rhombohedral SbAsP₆ in R3 by HSE (remark: doubtful: it includes the strain energy of another functional's geometry) => energy of mixing from AsP3 and SbP3 in the R3 structure 6.425 meV/atom